Compound  Symmetry  Theory  Spectral reflectance R(λ) at 450 nm [%]  Spectral reflectance R(λ) at 550 nm [%]  Spectral reflectance R(λ) at 633 nm [%]  Spectral reflectance R(λ) at 650 nm [%]
TbNiAl2  Cmcm  DFT (r2SCAN)  50  54  54  55
CaLaCu2Ga2  P-3m1, no. 164  DFT (r2SCAN)  45  62  70  70
Sc4Ru2Zn  R-3m  DFT (r2SCAN)  49  54  58  58
La8Zn2In  C2/m, no. 12  DFT (r2SCAN)  66  67  66  66
IrPt2Sn4  R-3m  DFT (r2SCAN)  54  48  50  51
Ni2CuZn  P4/mmm  DFT (r2SCAN)  55  58  61  61
MgInSn6  P4/mmm, no. 123  DFT (r2SCAN)  86  86  86  86
YRh  Cmcm, no. 63  DFT (r2SCAN)  57  59  59  59
Sr2Pd5Ag12  R-3m, no. 166  DFT (r2SCAN)  47  55  61  63
Zr4SnC3  P63/mmc, no. 194  DFT (r2SCAN)  47  50  52  52
Nb3WB4  Pm  DFT (r2SCAN)  49  51  52  52
V6SnSb  Pm-3  DFT (r2SCAN)  59  61  62  63